Task: estimate the SevenNet-l3i5 (machine-learned potential) result for RhAgS2 (P3m1).
Answer: relative energy E_rel (reference: R-3m structure) 62.24 meV per atom

Q: What does MACE-MPA-0 (machine-learned potential) give for Y2C (P63/mmc)?
A: The relative energy E_rel (reference: R-3m structure) is 38.85 meV per atom.

Task: estimate the RPA@r²SCAN result for ordered Sr0.5Ca0.5O (P4/mmm).
Answer: relative energy E_rel (reference: R-3m structure) 24.17 meV per atom

Task: estimate the DFT (r2SCAN) result for beta-NaN3 (initially R3m).
Answer: relative energy E_rel (reference: R-3m structure) -0.19 meV per atom

Q: What does PET-MAD-S 1.6 (machine-learned potential) give for AgAlS2 (P3m1)?
A: The relative energy E_rel (reference: R-3m structure) is 12.55 meV per atom.

Q: What does DFT (r2SCAN) give for ordered BaS0.5Te0.5 (P4/mmm)?
A: The relative energy E_rel (reference: R-3m structure) is 59.44 meV per atom.

Q: What does DFT (LDA) give for ordered Mg0.5Cd0.5O (Pmmn) (remark: doubtful: it includes the strain energy of another functional's geometry)?
A: The relative energy E_rel (reference: R-3m structure) is 11.27 meV per atom.

Q: What does r²SCAN+D3(BJ) give for beta-GaS (P63/mmc) (started as P63/mmc)?
A: The relative energy E_rel (reference: R-3m structure) is -4.68 meV per atom.

Task: estimate the PET-OMat-S (machine-learned potential) result for ordered MgS0.5Se0.5 (P-4m2).
Answer: relative energy E_rel (reference: R-3m structure) -6.85 meV per atom

Task: estimate the DFT-PBEsol result for AuScS2 (P3m1).
Answer: relative energy E_rel (reference: R-3m structure) 104.5 meV per atom

Q: What does hybrid DFT (HSE06) give for MgCaS2 (P4/mmm) (remark: doubtful: it includes the strain energy of another functional's geometry)?
A: The relative energy E_rel (reference: R-3m structure) is 53.97 meV per atom.

Q: What does RPA@r²SCAN give for 2H delafossite GaCuO2?
A: The relative energy E_rel (reference: R-3m structure) is 6.95 meV per atom.

Q: What does PET-OMat-S+D3(BJ) (machine-learned potential) give for Bi2Se2Te (R3m)?
A: The relative energy E_rel (reference: R-3m structure) is -37.69 meV per atom.

Q: What does PET-OMat-S (machine-learned potential) give for ordered BaSe0.5Te0.5 (P4/mmm)?
A: The relative energy E_rel (reference: R-3m structure) is 21.43 meV per atom.

Task: estimate the r²SCAN+D3(BJ) result for SiP (P-3m1).
Answer: relative energy E_rel (reference: R-3m structure) 4.86 meV per atom

Task: estimate the rev-vdW-DF2 result for BSe (P-3m1).
Answer: relative energy E_rel (reference: R-3m structure) 3.01 meV per atom

Task: estimate the rSCAN result for ordered CaSe0.5Te0.5 (R3m).
Answer: relative energy E_rel (reference: R-3m structure) 84.59 meV per atom

Q: What does DFT-PBEsol give for 2H delafossite AlAgO2?
A: The relative energy E_rel (reference: R-3m structure) is 0.02 meV per atom.

Q: What does SG4 give for ordered SrSe0.5Te0.5 (P4/mmm)?
A: The relative energy E_rel (reference: R-3m structure) is 26.00 meV per atom.

Q: What does RPA@r²SCAN give for CaMgSe2 (R3m)?
A: The relative energy E_rel (reference: R-3m structure) is 87.34 meV per atom.

Q: What does LAK give for HfMgN2 (I41/amd)?
A: The relative energy E_rel (reference: R-3m structure) is -14.35 meV per atom.